Formula & Symmetry & Case & Theory & Length of the most stretched B–N bond at 8.1% tensile strain [Å] & Length of the most stretched B–N bond at 8.8% tensile strain [Å] \\
\hline
aluminum nitride & No. 186 & periodically ordered alloy containing 1 B_Al per 8 Al lattice sites, wurtzite-type, uncharged Al$_{7}$BN$_{8}$ cell in space group P3m1, [0001] tensile loading with all other stresses relaxed to zero & r²SCAN & 1.861 & 1.969 \\